LDA (VWN) run on Co2FeSi in Fm-3m, Zr-on-Co substitution (Zr_Co), site fraction 1/16 finished: average DOS within approximately ±0.4 eV of the Fermi level = 1.139 states/eV per atom, spin polarization near the Fermi level = -61.60 %, total magnetic moment per cell = 36.46 μ_B, highest spin moment of any atom = 2.635 μ_B
PBEsol+DMFT run on CrSnO2 in P63/mmc finished: highest long-lived on-site d-electron moment in the paramagnetic (PM) phase = 2.939 μ_B, maximum short-time (τ = 0) d-shell moment = 3.076 μ_B
LDA run on (11-20)-oriented Rb2NaAs surface in P63/mmc, 10.8 Å thin film (remark: doubtful: the gap is so narrow that the bands may be crossed or inverted) finished: theoretical min. direct gap = 0.180 eV
PET-OMat-S (machine-learned potential) run on ordered HfSb0.5As0.25P0.25 in P-3m1, neutral native As interstitial (As_i), 32-site supercell, all Δμ = 0 relative to the elemental phases finished: E_form = 2.97 eV
PBEsol run on Pb7S4Se3 in C2/m, Cl substituting for Se (site 2 of 2), 1 in 9 finished: substitutional energy = -0.30 eV
HSE06 run on Y3MnAl3Si2 in P-62m, (10-10) surface, 11.8 Å film (remark: not the ground state) finished: theoretical bandgap = 0.00 eV
r2SCAN run on β-TeO3, Ta-on-Te substitution (Ta_Te), dopant: Ta, 12.5% finished: lattice parameter along the a axis = 4.991 Å, cell length c = 13.17 Å, mean dopant-site bond length (CN = 6) = 1.956 Å, relative change in volume per atom = 2.601 %
MACE-MPA-0+D3(BJ) (machine-learned potential) run on Cd3O2S in Cc finished: VRH shear modulus G = 15.40 GPa, modulus of elasticity (Hill average) = 43.51 GPa, ν_VRH = 0.413, isotropic aggregate V_P = 4.202 km/s, aggregate shear-wave velocity V_S = 1.620 km/s, Debye temperature from elastic wave velocities = 205.2 K
PBEsol run on (10-11)-oriented NiCu surface in R-3m, 6.4 Å thin film finished: average DOS within approximately ±0.2 eV of the Fermi level = 1.132 states/eV per atom, spin polarization near the Fermi level = -67.09 %, highest spin moment of any atom = 0.593 μ_B
HSE06 run on (100)-oriented ordered Cd0.4Hg0.6Te surface in Imm2, 9.2 Å thin film finished: ⟨d_NN⟩ = 2.780 Å, slab thickness between the outermost nuclei = 7.457 Å, shortest interatomic distance = 2.767 Å
PET-OMat-S (machine-learned potential) run on Fe5Al8 in I-43m, Sn-on-Fe substitution (Sn_Fe) (12-fold site), site fraction 1/10 finished: substitutional energy = 2.01 eV
WC run on ordered Zr0.5Ti0.5TaSi4 in C2, vanadium-on-Ta substitution, site fraction 1/6 finished: average DOS within approximately ±0.4 eV of the Fermi level = 0.435 states/eV per atom
mTASK run on (010)-oriented ordered InP0.8Sb0.2 surface in Imm2, 10.6 Å thin film finished: ionization potential (IP) = 4.66 eV
r2SCAN-L run on Sc4Ru3Ga in R-3m, neutral Ru-on-Sc antisite (next to 1 Ga, 7 Ru and 6 Sc), 32-atom cell finished: average DOS within approximately ±0.4 eV of the Fermi level = 0.559 states/eV per atom
PBEsol+DMFT run on Ti2PtPdGa2 in P-6m2 finished: highest long-lived on-site d-electron moment in the paramagnetic (PM) phase = 0.251 μ_B, maximum short-time (τ = 0) d-shell moment = 1.629 μ_B
r2SCAN+D3(BJ) run on HfTe2 in R-3m, nanosheet, 1-layer finished: ⟨d_NN⟩ = 2.883 Å, thickness d from the bottommost to the topmost atom = 3.486 Å, lattice parameter along the a axis = 3.977 Å